V4W4Sn (Imm2) / r²SCAN (remark: doubtful) / excess enthalpy over a mechanical mixture of I4/mmm V8Sn and I4/mmm W8Sn -24.54 meV/atom